{"formula": "Ca2 Ga12 Pt7", "sg": "P-6", "xc": "r²SCAN", "minimum Pt–Ga interatomic distance [angstrom]": 2.50, "minimum Ca–Ga interatomic distance [angstrom]": 3.16, "minimum Ca–Pt interatomic distance [angstrom]": 3.16}
{"formula": "Cu1 F12 K4 Ni3", "sg": "I4/mmm", "xc": "r2SCAN+U", "minimum Cu–F interatomic distance [angstrom]": 1.96, "minimum Ni–F interatomic distance [angstrom]": 1.96, "minimum K–F interatomic distance [angstrom]": 2.81}
{"formula": "Al1 C4 Sc3", "sg": "Immm", "xc": "r²SCAN", "NN C–C separation [angstrom]": 1.45, "minimum Al–C interatomic distance [angstrom]": 2.14, "minimum Sc–C interatomic distance [angstrom]": 2.33}
{"formula": "Ni5 Pt6 Ti1", "sg": "C2/m", "xc": "r²SCAN", "minimum Ni–Pt interatomic distance [angstrom]": 2.63, "minimum Ti–Pt interatomic distance [angstrom]": 2.65}
{"formula": "Cu1 Mg6 Pd10", "sg": "P-31m", "xc": "r²SCAN", "minimum Mg–Pd interatomic distance [angstrom]": 2.58, "minimum Pd–Cu interatomic distance [angstrom]": 2.63, "NN Pd–Pd separation [angstrom]": 2.69}
{"formula": "Nb1 Rh2 Zn1", "sg": "Pmmn", "xc": "r²SCAN", "minimum Nb–Rh interatomic distance [angstrom]": 2.64, "minimum Rh–Zn interatomic distance [angstrom]": 2.66}
{"formula": "Au2 Mg1 Sr1 Zn1", "sg": "I-4m2", "xc": "r²SCAN", "minimum Au–Zn interatomic distance [angstrom]": 2.69, "minimum Mg–Au interatomic distance [angstrom]": 2.69, "minimum Sr–Au interatomic distance [angstrom]": 3.33}
{"formula": "Ir9 Mn2 Rh1", "sg": "P4/mmm", "xc": "r²SCAN", "NN Ir–Ir separation [angstrom]": 2.70, "minimum Mn–Ir interatomic distance [angstrom]": 2.70, "minimum Rh–Ir interatomic distance [angstrom]": 2.70}
{"formula": "Li3 Np1 O4", "sg": "I4/mmm", "xc": "r2SCAN+U", "minimum Np–O interatomic distance [angstrom]": 1.97, "minimum Li–O interatomic distance [angstrom]": 2.07}
{"formula": "LaHfPd6", "sg": "P4/mmm", "xc": "r²SCAN", "minimum Hf–Pd interatomic distance [angstrom]": 2.79, "NN Pd–Pd separation [angstrom]": 2.79, "minimum La–Pd interatomic distance [angstrom]": 2.89}
{"formula": "Ga1 Pd1 Pt14", "sg": "Amm2", "xc": "r²SCAN", "minimum Pt–Ga interatomic distance [angstrom]": 2.72, "NN Pt–Pt separation [angstrom]": 2.73, "minimum Pd–Ga interatomic distance [angstrom]": 2.75}
{"formula": "Ir7 Ru5", "sg": "Cm", "xc": "r²SCAN", "minimum Ru–Ir interatomic distance [angstrom]": 2.66, "NN Ru–Ru separation [angstrom]": 2.66, "NN Ir–Ir separation [angstrom]": 2.69}
{"formula": "Ga2 Ir1 La1", "sg": "P21/m", "xc": "r²SCAN", "minimum Ir–Ga interatomic distance [angstrom]": 2.59, "minimum La–Ir interatomic distance [angstrom]": 2.96}
{"formula": "C7H9ClN4O2", "sg": "P-1", "xc": "r2SCAN+rVV10", "minimum C–H interatomic distance [angstrom]": 1.09, "minimum O–N interatomic distance [angstrom]": 1.23, "minimum C–N interatomic distance [angstrom]": 1.30, "NN C–C separation [angstrom]": 1.40, "minimum C–Cl interatomic distance [angstrom]": 1.73}
{"formula": "Cu9 Mn3 P7 Sm2", "sg": "P-6", "xc": "r²SCAN", "minimum Cu–P interatomic distance [angstrom]": 2.34, "minimum Mn–P interatomic distance [angstrom]": 2.48, "minimum Sm–P interatomic distance [angstrom]": 2.92}
{"formula": "Cr1 Cs2 I6 Sr1", "sg": "C2/m", "xc": "r2SCAN+U+rVV10", "minimum Cr–I interatomic distance [angstrom]": 2.80, "minimum Sr–I interatomic distance [angstrom]": 3.20, "minimum Cs–I interatomic distance [angstrom]": 3.89}
{"formula": "B2 Ga1 Rh5 Zr2", "sg": "P4/mbm", "xc": "r²SCAN", "minimum Rh–B interatomic distance [angstrom]": 2.22, "minimum Zr–B interatomic distance [angstrom]": 2.61, "minimum Rh–Ga interatomic distance [angstrom]": 2.63}
{"formula": "Cs2 Cu2 F7", "sg": "C2/m", "xc": "r²SCAN", "minimum Cu–F interatomic distance [angstrom]": 1.80, "minimum Cs–F interatomic distance [angstrom]": 3.05}
{"formula": "Li3 O4 Re1", "sg": "P2/c", "xc": "r²SCAN", "minimum Re–O interatomic distance [angstrom]": 1.89, "minimum Li–O interatomic distance [angstrom]": 1.97}
{"formula": "Cu3 F7 Zn1", "sg": "R3m", "xc": "r2SCAN+U", "minimum Zn–F interatomic distance [angstrom]": 1.86, "minimum Cu–F interatomic distance [angstrom]": 1.91}
{"formula": "Ge1 In1 Y3", "sg": "Fmm2", "xc": "r²SCAN", "minimum Y–Ge interatomic distance [angstrom]": 2.90, "NN In–In separation [angstrom]": 2.94, "minimum Y–In interatomic distance [angstrom]": 3.02}
{"formula": "Ca13Ir2", "sg": "P-1", "xc": "r²SCAN", "minimum Ca–Ir interatomic distance [angstrom]": 2.75, "NN Ca–Ca separation [angstrom]": 3.86}
{"formula": "Ba2Au6ZnGa", "sg": "R-3m", "xc": "r²SCAN", "minimum Au–Ga interatomic distance [angstrom]": 2.52, "minimum Au–Zn interatomic distance [angstrom]": 2.57, "minimum Ba–Au interatomic distance [angstrom]": 3.48}
{"formula": "Cu1 La2 Se4", "sg": "P21/m", "xc": "r2SCAN+rVV10", "minimum Cu–Se interatomic distance [angstrom]": 2.38, "minimum La–Se interatomic distance [angstrom]": 2.99}
{"formula": "B11 H6 N1 O18", "sg": "C2/c", "xc": "r2SCAN+rVV10", "minimum H–O interatomic distance [angstrom]": 0.98, "minimum N–H interatomic distance [angstrom]": 1.02, "minimum B–O interatomic distance [angstrom]": 1.34}
{"formula": "Ag5 La4 Pd2", "sg": "P2/m", "xc": "r²SCAN", "NN Pd–Pd separation [angstrom]": 2.78, "minimum Pd–Ag interatomic distance [angstrom]": 2.83, "NN Ag–Ag separation [angstrom]": 2.84, "minimum La–Pd interatomic distance [angstrom]": 2.92}
{"formula": "B6 Be4 O12 Se1", "sg": "I-43m", "xc": "r²SCAN", "minimum B–O interatomic distance [angstrom]": 1.47, "minimum Be–O interatomic distance [angstrom]": 1.64, "minimum Be–Se interatomic distance [angstrom]": 2.26}
{"formula": "Ce2 Ra1 Te3", "sg": "P-3m1", "xc": "r2SCAN+rVV10", "minimum Ce–Te interatomic distance [angstrom]": 3.21, "minimum Ra–Te interatomic distance [angstrom]": 3.53}
{"formula": "WRh2Ir", "sg": "Cmcm", "xc": "r²SCAN", "NN Rh–Rh separation [angstrom]": 2.68, "minimum W–Ir interatomic distance [angstrom]": 2.68}
{"formula": "C28H8F10S4", "sg": "P-1", "xc": "r2SCAN+rVV10", "minimum C–H interatomic distance [angstrom]": 1.08, "minimum C–F interatomic distance [angstrom]": 1.33, "NN C–C separation [angstrom]": 1.38, "minimum C–S interatomic distance [angstrom]": 1.72}
{"formula": "Eu4 I3 P2", "sg": "P-3m1", "xc": "r2SCAN+rVV10", "minimum Eu–P interatomic distance [angstrom]": 2.89, "minimum Eu–I interatomic distance [angstrom]": 3.20}
{"formula": "Ag1 As1 Co1 O4", "sg": "I-4", "xc": "r2SCAN+U", "minimum As–O interatomic distance [angstrom]": 1.69, "minimum Co–O interatomic distance [angstrom]": 1.97, "minimum Ag–O interatomic distance [angstrom]": 2.38}